Simulation summary

RuTi (Pm-3m), Li migration by the vacancy mechanism, on Ru's site, paired with a vacancy of Ru / DFT-r2SCAN / Bader charge of Li (in the lowest state): 0.81 e / magnetic moment of Li (in the lowest state): 0 μB / relaxation volume (in the lowest state): -3.3 Å³ / shortest Li-Ti distance (in the lowest state): 2.64 Å / shortest Li-Ru distance (in the lowest state): 3.04 Å